Calculated properties

Within B3LYP-D4/C-PCM with no outer waters, the [Ce(NH2OH)(H2O)7]3+ cation in aqueous media (dodecahedral, doublet, ligand bound by 1 O on N, protonated at amine N; ligand, in any protonation state: hydroxylamine) is found to have a bond length from Ce to the ligand's O on N of 2.362 Å, a d_min(Ce–OH2) of 2.564 Å and a Ce–H2O bond length (max) of 2.639 Å.